{"formula": "Cu2SiSTeSe", "sg": "P21", "xc": "PBEsol", "ΔHf [eV/atom]": -0.2}
{"formula": "magnesium copper selenide (MgCuSe₂)", "sg": "Cm", "xc": "r2SCAN", "ΔHf [eV/atom]": -0.7}
{"formula": "Pt₄SiP", "sg": "R3̄m", "xc": "r2SCAN", "ΔHf [eV/atom]": -0.5}
{"formula": "intermetallic Ba₂Ag₈ZnHg", "sg": "P6̄m2", "xc": "HSE06", "ΔHf [eV/atom]": -0.2}
{"formula": "intermetallic PtZn₂Al", "sg": "P6₃/mmc", "xc": "BEEF-vdW", "ΔHf [eV/atom]": -0.5}
{"formula": "cubic perovskite yttrium orthoaluminate", "xc": "RPA@r²SCAN", "ΔHf [eV/atom]": -3.6, "expt.": "YAlO3 (perovskite, Pnma): formation enthalpy -1813.4 kJ/mol (298 K)"}
{"formula": "Zn₃Cd₂Se₂Te₃", "sg": "R3m", "xc": "LDA", "ΔHf [eV/atom]": -0.5}
{"formula": "ScAs₃Se₂Te₄", "sg": "R3m", "xc": "rVV10", "ΔHf [eV/atom]": -0.4}
{"formula": "cubic Laves phase Pt₂Na", "xc": "MS-PBEl", "ΔHf [eV/atom]": -0.3}
{"formula": "intermetallic AgLaPt", "sg": "P4/nmm", "xc": "rVV10", "ΔHf [eV/atom]": -0.8}
{"formula": "cesium calcium cadmium telluride (Cs₂CaCd₂Te₄)", "sg": "C2/m", "xc": "PBEsol+D3", "remark": "doubtful: it includes the strain energy of another functional's geometry", "ΔHf [eV/atom]": -1.0}
{"formula": "barium iron ruthenium oxide (BaFeRuO₆)", "sg": "P312", "xc": "r2SCAN", "ΔHf [eV/atom]": -1.7}